[M06-SX] ZrSnO4 in I41md: theoretical bandgap = 4.73 eV
[HISS] Na2Ni3 in C2/m (remark: doubtful): atomic volume = 19.9 A^3/atom
[PBEsol] TiCu2Pt2 in I4/mmm: atomic volume = 13.9 A^3/atom
[r²SCAN] CsInO4RbY in P2/m: volumetric mass density = 5.924 g/cm^3, average nearest-neighbor distance ⟨dNN⟩ = 2.442 angstrom, unit cell dimension a = 5.935 angstrom, b-axis lattice constant = 3.452 angstrom, c lattice constant = 6.956 angstrom, conventional unit cell angle β = 107.1 °
[PET-MAD-S 1.6 (machine-learned potential)] Cu2In3PdY3 in P-62m (remark: doubtful: it relaxed to a cell whose proportions differ from the given one's by over 8%): bulk modulus K = 75 GPa
[r²SCAN] CaCuO2 in P4/mmm, +1% uniaxial strain along [100]: atomic volume = 11.7 A^3/atom
[LAK] CuRu4Ti3 in Pmmm, on the lattice of Ti3Ru4Al: theoretical bandgap = 0.00 eV
[r²SCAN50] F6SbTl in C2/m: theoretical bandgap = 8.06 eV